compound & symmetry & case & method & remark & result \\
\hline
Nb$_{2}$RhS$_{6}$ & - & 2D sheet & r2SCAN meta-GGA & - & lattice constant a 3.225 Å; lattice constant b 18.18 Å; height between the outermost atoms 3.651 Å \\
orthorhombic In$_{3}$AlAs$_{2}$Sb$_{2}$ & Amm2, No. 38 & substitutional mercury impurity at the indium site (site 2 of 2), substitution level 1/12 & HSE06 hybrid DFT & - & calculated gap between filled and empty levels 0.000 eV \\
SnMoSe4 & Cm & neutral Mo vacancy, 36-atom cell, from the pure elements & r²SCAN+rVV10 & - & formation energy 2.5 eV \\
monoclinic VP$_{2}$O$_{7}$ & C2/c, No. 15 & substitutional tantalum impurity at the vanadium site, substitution level 1/4 & DFT (PBEsol) & - & lattice constant a 15.59 Å; lattice constant b 3.920 Å; lattice constant c 9.723 Å; mean distance from the doped site to its nearest neighbour 1.824 Å; change in volume per atom -2.406 % \\
cubic ScPdNiGa & F-43m, No. 216 & neutral antisite nickel on the palladium sublattice, 32-atom simulation cell, with respect to the elemental phases & HSE06 hybrid DFT & doubtful: it includes the strain energy of another functional's geometry & formation energy 0.7 eV \\
Ti3CuAl8 & Imm2 & - & r2SCAN meta-GGA & - & density of states within about 0.4 eV of the Fermi level 0.420 states/eV per atom \\
CaAuAl & P4/nmm & (100) surface, 6.4 Å film & r2SCAN meta-GGA & - & work function 3.3 eV \\
rhombohedral BaSb$_{2}$Ga$_{2}$O$_{7}$ & R32, No. 155 & - & r2SCAN meta-GGA & - & formation energy -2.1 eV/atom \\
(010) beta-AgGaO$_{2}$ surface & - & slab thickness = 14.2 Å & PBEsol+D3(BJ) & - & electron affinity 5.5 eV \\
BaOsO3 & Pm-3m & Sb substituting for Os, 1 in 7 & r²SCAN+D3(BJ) & - & density of states within about 0.4 eV of the Fermi level 0.276 states/eV per atom; spin polarisation near the Fermi level -17.23 %; net spin moment of the cell 12.55 μB; largest spin moment on one atom 1.131 μB \\
InGa3N2Sb2 & R3m & neutral Ga vacancy (next to 4 Sb), 32-atom cell, from the pure elements & DFT (PBEsol) & - & formation energy -1.0 eV \\
rhombohedral Sc$_{3}$S$_{2}$ & R-3c, No. 167 & - & SevenNet-0 (machine-learned potential) & - & bulk modulus 78 GPa \\
NbMo5Ir2 & P-4m2 & Ti substituting for Mo (site 1 of 2), 1 in 20 & PET-OMat-S (machine-learned potential) & - & substitution energy -1.0 eV \\
BaMn2PAs & I4mm & (100) surface, 7.6 Å film & optB88-vdW & doubtful: it includes the strain energy of another functional's geometry & surface energy 1.4 J/m2 \\
orthorhombic Pb$_{5}$S$_{2}$SeTe$_{2}$ & Imm2, No. 44 & - & r2SCAN meta-GGA & - & lattice constant a 4.392 Å; lattice constant b 6.290 Å; lattice constant c 22.07 Å \\
triclinic In$_{6}$AlP$_{6}$As & P1, No. 1 & substitutional sulfur impurity at the phosphorus site (site 4 of 6), substitution level 1/12 & HSE06 hybrid DFT & doubtful & substitution energy 0.6 eV \\